First-principles data

At the r2SCAN level, a neutral Ag vacancy in Y2CrAgC (P4/mmm) (30-atom cell) shows an average nearest-neighbor outward relaxation at the defect site of 0.008 Å and a maximum host-atom displacement of 0.034 Å.
According to LDA, a (100)-oriented CoNbGe₂ surface (P4/nmm) (7.4 Å thick film) has a calculated energy gap of 0.0 eV.
At the r2SCAN level, Rh₃Ga (Pmmn) shows an E_form of -0.3 eV atom⁻¹.
According to HSE06, Br substituting for Te (site 3 of 4) in MgCd5Se2Te4 (P3m1) (1 in 12) (remark: doubtful: the k-mesh, or the interpolation on it, may be too coarse) has a calculated widest band gap in the vicinity of the Fermi level of 1.275 eV.
At the r2SCAN level, ordered BaGaAlSe₃.₅S₀.₅ (Cm) shows a m_e* of 0.34 m_0.
According to SevenNet-0 (machine-learned potential), a neutral missing iridium atom (4-fold site) in SrIr₂In₂ (P4/nmm) (30-atom cell, chemical potentials of the pure elements) has a defect formation enthalpy ΔH_f of -0.5 eV.
According to AM05, a neutral copper-on-nickel antisite in TiNi₂Cu (P4/mmm) (32-atom host supercell) has an electronic density of states near the Fermi level (within about 0.4 eV) of 0.592 states/eV per atom.
According to r2SCAN, substitutional zinc on the gallium site (3-fold site) in Ba₂Sr₃InGa₅ (P6̄m2) (1 of 20 replaced) has an a-axis lattice constant of 5.927 Å, a lattice parameter c of 10.69 Å, an average of the 3 shortest interatomic distances from the doping site of 2.582 Å and a volumetric strain based on volume per atom of 0.282 %.
At the optB88-vdW level, a (110)-oriented IrInO₄ surface (I4₁md) (4.6 Å thick film) shows a VBM depth below vacuum of 6.5 eV.
According to r2SCAN+D3(BJ), a sheet of ReTe2 (P-1) (1 layer) has a VBM depth below vacuum of 4.8 eV.
According to PBEsol, a (001)-oriented MnIr₄ surface (I4/m) (7.6 Å thick film) (remark: not the ground state) has a net spin moment of 0.5 μB per atom.
According to HSE06+D3(BJ), a 2D sheet of ordered WS₁.₅Te₀.₅ (C2/m) (number of layers: 1) (remark: doubtful: it includes the strain energy of another functional's geometry) has an E_form of -0.6 eV atom⁻¹.
At the HSE06 level, a (001)-oriented ScCo₄Sn₂Ge₄ surface (I4̄2m) (12.4 Å thick film) shows a calculated energy gap of 0.0 eV.
At the LDA level, a neutral Cr vacancy in ZrCrB (P4/nmm) (24-atom cell) shows an electronic density of states near the Fermi level (within about 0.4 eV) of 0.811 states/eV per atom.
At the HISS level, B1 lead(II) selenide shows a longitudinal sound velocity v_l (polycrystalline) of 3.445 km/s, a speed of sound (shear waves, polycrystal) of 1.981 km/s and a θ_D^el of 212.9 K. Experiment gives it a longitudinal speed of sound of 3220 m/s (NaCl type), a transverse speed of sound of 1750 m/s (300 K, ultrasonic pulse-echo) and a Debye temperature of 138 K (200 K, calorimetric).
According to r2SCAN+SOC, a (112̄0)-oriented La₂Au₆Al surface (P3̄m1) (12.5 Å thick film) has an electronic density of states near the Fermi level (within about 0.2 eV) of 0.430 states/eV per atom.
According to PBEsol, CoAu₃Al₆ (P3m1) has a stiffness matrix element C33 of 238.5 GPa, a stiffness matrix element C44 of 59.73 GPa, a Poisson's ratio (Hill) of 0.311, a longitudinal sound velocity v_l (polycrystalline) of 4.916 km/s, a speed of sound (shear waves, polycrystal) of 2.574 km/s and a θ_D^el of 338.8 K.
At the PET-MAD-S 1.6 (machine-learned potential) level, ZrIr₂Si (Cmcm) shows a minimum optical phonon frequency ω_min at the Γ point (imaginary modes negative) of 67.32 1/cm.
According to HISS+SOC, a (001)-oriented Ta₂Ru surface (I4/mmm) (14.5 Å thick film) has a calculated energy gap of 0.0 eV.
According to PBEsol, a (112̄0)-oriented RbLiTeCl₆ surface (P312) (6.6 Å thick film) has a VBM depth below vacuum of 6.5 eV.
According to r2SCAN, Ag substituting for Mg in SrMgAl4 (P-3m1) (1 in 9) (remark: doubtful) has an electronic density of states near the Fermi level (within about 0.4 eV) of 0.466 states/eV per atom.
At the r2SCAN level, substitutional vanadium on the niobium site in NbMnPd₂ (P4/mmm) (1 of 8 replaced) (remark: doubtful) shows a ΔE_sub of -0.5 eV.
At the HSE12s level, AuCuSi (F4̄3m) (remark: doubtful) shows an electronic density of states near the Fermi level (within about 0.4 eV) of 0.337 states/eV per atom.
According to HSE06, a (001)-oriented Sc₆MnGa₅ surface (Immm) (6.9 Å thick film) has an electronic density of states near the Fermi level (within about 0.2 eV) of 0.416 states/eV per atom.
At the LDA level, the (001) surface of Ca2Ni (Cmcm) (7.9 Å film) shows a vacuum work function of 2.5 eV.
At the PBEsol level, a neutral missing cesium atom in CsUZrTe₅ (Pmma) (32-atom cell, chemical potentials of the pure elements) shows a defect formation enthalpy ΔH_f of 2.8 eV.
According to PBEsol, a (112̄0)-oriented Zr₂AlC surface (R3̄m) (4.9 Å thick film) has a surface formation energy of 2.3 J m⁻².
At the HSE06 level, a (100)-oriented Pb₃SSeTe surface (C2/m) (13.0 Å thick film) shows an electron affinity χ of 3.5 eV.
At the HSE06 level, AgCu₃ (Imma) shows a calculated energy gap of 0.0 eV.
According to r2SCAN, substitutional oxygen on the nitrogen site (site 2 of 3) in Zr₃Nb₂MoN₆ (P6̄m2) (dopant: O, 4.17%) has an electronic density of states near the Fermi level (within about 0.4 eV) of 0.419 states/eV per atom.
According to LDA, LaAuOS (Cmme) has a calculated widest band gap in the vicinity of the Fermi level of 0.799 eV and a calculated energy gap between occupied and unoccupied states of 0.799 eV.
According to MACE-MPA-0 (machine-learned potential), K₂PdS₂ (Immm) has an average volume per atom of 25 A^3/atom.